Simulation summary

Calculations on the etch step (*O)SiF3 + CF4(g) → *OCF3 + SiF4(g) (CF4 breaking the last Si-O back bond; once the site has reacted with 1 HF) on fluorine-terminated (0001) surface of α-quartz SiO$_{2}$ (9.7 F atoms per nm²) (1.44 nm² slab model) with HSE06-D3(BJ)//r2SCAN+rVV10 with a ωB97M-V cluster correction (remark: not checked against measurements) yield a reactant adsorption energy (negative if bound) of -0.13 eV, an energy of the separated products relative to the separated reactants of 0.20 eV, a reaction energy before product desorption (relative to isolated reactants) of -0.01 eV and a desorption energy of the gas-phase product of 0.21 eV.

Calculations on the reaction Ga(C2H5)3(g) → Ga(C2H5)2* + C2H5* (dissociative adsorption; Ga(C2H5)2 goes to the Si rest atom and C2H5 to the Si adatom) at an adatom and the nearest rest atom (bare Si and bare Si) on clean Si(111)-(2×2) with adatoms (lateral cell area of 1.54 nm²) with r2SCAN+rVV10 (remark: not checked against measurements) yield an adsorption energy before reaction (negative if bound) of -1.38 eV and a reaction energy from separated reactants to product of -2.79 eV.